First-principles data

crystal; space group; system; method; result
Hf-Ga-Bi compound Hf6GaBi2; No. 189; neutral Hf-on-Bi antisite, 27-atom supercell; OFR2; electronic DOS in a window of about ±0.4 eV centered on the Fermi energy 0.604 states/eV per atom
Ni-Rh-Ag-Cu compound NiRhAgCu3; No. 139; -; SevenNet-0 (machine-learned potential); "transverse wave speed c_T in a polycrystalline solid 2.017 km s⁻¹; θ_D from the mean sound velocity 287.0 K"